Computed values

Within HSE06-D3(BJ) on r2SCAN+rVV10 geometries, a bilayer of α-In2Se3-type Al2Se3 (fourfold side down) midway between AbBcA BcCaB and AbBcA CaAbC stacking (sites lettered from the bottom, anions in capitals) (remark: not checked against measurements; sensitive to the layer spacing, which this method didn't relax) is found to have an E − E(AbBcA BcCaB) of 26.24 meV per unit cell.